Calculations on the neutral Cu interstitial in YGaAl6N8 [P-42m] (32-atom cell) with PBEsol yield a theoretical widest gap near the Fermi level of 2.340 eV and a theoretical gap between filled and empty levels of 0.000 eV.